According to HSE06//r²SCAN+rVV10, diamond(100)-(2×1), with one H on each dimer atom, after replacing 7.9 H per nm² by F (1.01 nm² cell) (remark: r2SCAN+rVV10 missed its lab check on level shifts) has a valence-band maximum (VBM) of the upper half-slab on the absolute vacuum scale of -7.28 eV.
According to r²SCAN+rVV10, initially bare Si0.5Ge0.5(100)-p(2×2) with buckled dimers after adsorption of 3.3 O per nm² (1.23 nm² cell) (remark: a rebuilt layer, which a real surface needn't reach; one random arrangement of the alloy; this method missed its lab check on level shifts) has a valence-band maximum (VBM) of the upper half-slab on the absolute vacuum scale of -5.45 eV and a LUMO energy of the top half of the slab with respect to the vacuum level of -4.64 eV.